* dissociation of adsorbed Si2H6 into 2 adsorbed SiH3 on Mo(110) with 4.5 preadsorbed N(CH3)2 per nm², 1.12 nm² cell: harmonic transition-state theory on rev-vdW-DF2 (remark: this method missed its lab check on clean surfaces' barriers; only an estimate, as no saddle converged) log10 γ (reaction probability per gas-phase collision with the surface, no blocking by the layer, 300 °C) -10.2
* RhCl(PF3)2(ads) → RhCl(PF3)(ads) + PF3(ads) on Si-covered Rh(111), initial Si coverage 10.2 atoms nm⁻², 1.57 nm² cell: harmonic transition-state theory on rev-vdW-DF2 (remark: this method missed its lab check on clean surfaces' barriers; the surface itself rearranges; only an estimate, as no saddle converged; may be too fast, as any rise to the separated fragments isn't counted) log10 of the reactive sticking coefficient at 300 °C 0.0
* reaction SiCl2* → SiCl* + Cl* on Ni/Si-terminated NiSi(111) precovered with 3.5 Cl per nm², 1.16 nm² cell: harmonic transition-state theory on RPBE//rev-vdW-DF2 (remark: the saddle has no imaginary mode on a rigid slab; the surface itself rearranges; the layer rearranges into a higher form than its reference, and a lower one may exist; any barrier to entering the layer is left out) log10 γ (reaction probability per gas-phase collision with the surface, no blocking by the layer, 300 °C) -1.8
* reaction Ru(tmm)(CO)3* → Ru(CH2C(CH)CH2)(CO)3* + H* on Ru(0001) precovered with 10.1 O per nm², 1.59 nm² cell, tmm: trimethylenemethane: harmonic transition-state theory on RPBE//rev-vdW-DF2 (remark: may be too fast, as any rise to the separated fragments isn't counted) log10 γ (reaction probability per gas-phase collision with the surface, no blocking by the layer, 300 °C) -25.8